Computed values

Within HSE06 (partly with r²SCAN force constants) + T-matrix and Boltzmann transport, C incorporated on the Al sublattice (CAl) in cubic AlP (charge state +1, free-carrier scattering neglected, defect concentration 1 × 10²⁰ cm⁻³) (remark: the same calculation in r2SCAN missed its lab check on dopants that give free carriers; the defect's scattering is probably a little low) is found to have a mean phonon-defect scattering rate at 1 THz (force-constant perturbation only) of 0.052 ns⁻¹, a mean phonon-defect scattering rate at 1.5 THz (force-constant perturbation only) of 0.31 ns⁻¹, a mean phonon-defect scattering rate at 2 THz (force-constant perturbation only) of 1.3 ns⁻¹, a mean phonon-defect scattering rate at 3 THz (force-constant perturbation only) of 15 ns⁻¹, a mean phonon-defect scattering rate at 4 THz (force-constant perturbation only) of 68 ns⁻¹ and a mean phonon-defect scattering rate at 6 THz (force-constant perturbation only) of 120 ns⁻¹. Within vdW-DF2, HfCp2Me2 adsorbed on W(110), with half a layer of O in threefold hollows (2×1) (molecularly adsorbed at 0.88 per nm²) (remark: at best metastable, as a reacted form is lower in r2SCAN+rVV10) is found to have a min. d(C–W), adsorbate C to surface W of 2.44 Å. Within DD-RSH-CAM, Sn incorporated on the Pb sublattice (SnPb) in Pb2ZrTiO6 (#160) (lattice site of multiplicity 3 and Wyckoff letter a, bonded to 9 O, bond lengths averaging 2.77 Å) is found to have a shortest Sn–O bond length, q = +2 of 2.01 Å, a Sn off-site displacement, q = +2 of 0.55 Å, a shortest Sn–O bond length, q = 0 of 2.18 Å and a Sn off-site displacement, q = 0 of 0.23 Å. Within vdW-DF2, SF4 adsorbate on a clean NiAl(110) substrate (coverage 1.08 per nm², reacted: split into S (on Al and Ni), 2 × F (on Al and Ni) and 2 × F (on Al), 4 S-F bonds opened) (remark: the same calculation in r2SCAN+rVV10 missed its lab check; other products may be lower) is found to have an E_ads for reactive adsorption from the gas phase (negative if exothermic) of -9.37 eV.